DFT results

Ordered C-for-N substitution (1 per 8 N sites) in titanium(III) nitride [Fm-3m] (neutral Ti8N7C cell of symmetry Fm-3m, in tension along [100], other stresses relaxed) was studied in RPBE (remark: not checked against measurements; earlier instabilities weren't tested; the pure host has one before its peak; too small to tell from the k-mesh's error), where its change in ideal tensile strength relative to the pure host equals -0.7 %.